Simulation summary

- ZrTa<sub>2</sub>Si<sub>6</sub> (space group C222), (001) surface plane, 13.4 Å film: PBE surface energy per unit area 2.32 J m⁻²
- cubic cadmium sulfide (space group F-43m): PBEsol bulk modulus B<sub>0</sub> 62 GPa; vs experimental value: CdS (P63mc): bulk modulus 62 GPa
- O3-NaCrO2 (space group R-3m), F substituting for O, 1 in 14: PBEsol (remark: not the ground state) M<sub>tot</sub> per cell 22 μ_B, largest single-site spin moment (m<sub>max</sub>) 2.593 μ_B
- inverse Heusler Mn<sub>2</sub>CoSi, neutral missing Mn atom (next to 4 Mn and 4 Si), 32-atom cell, from the pure elements: MACE-MPA-0 (machine-learned potential) E<sub>form</sub> 0.95 eV
- ordered Ga<sub>0.2</sub>Al<sub>0.8</sub>As<sub>0.8</sub>Sb<sub>0.2</sub> (space group R3m), (11-20) surface plane, 8.3 Å film: optB88-vdW computed bandgap 1.10 eV
- ordered CdSe<sub>0.4</sub>Te<sub>0.6</sub> (space group I-4m2), (100) surface plane, 4.5 Å film: PBEsol electron affinity (EA) 3.66 eV
- LiCuZr<sub>4</sub>S<sub>8</sub> (space group I-4m2), neutral missing S atom (next to 1 Li and 3 Zr), 28-atom cell: PBE (remark: doubtful: the average over energy may be far from the value at the Fermi level itself, and can even change the other way) electronic DOS in a window of about ±0.4 eV centered on the Fermi energy 0.444 states/eV per atom
- Pd3IrCo12 (space group P-6m2): PBEsol formation energy from the elements 0.10 eV atom⁻¹
- chromium monoboride (CrB) (space group Cmcm), (001) surface plane, 8.7 Å film: rev-vdW-DF2 electronic DOS in a window of about ±0.2 eV centered on the Fermi energy 0.768 states/eV per atom, spin polarisation of the electronic states near the Fermi level 12.98 %, largest single-site spin moment (m<sub>max</sub>) 1.177 μ_B
- CrFeCoZn (space group F-43m), (110) surface plane, 4.1 Å film: PBEsol (remark: doubtful) electronic DOS in a window of about ±0.2 eV centered on the Fermi energy 1.207 states/eV per atom
- GeSb2SeTe3 (space group R3m): LDA bulk modulus B<sub>0</sub> 43 GPa
- In2AlAs2Sb (space group P3m1): MS2 computed lowest direct bandgap 0.296 eV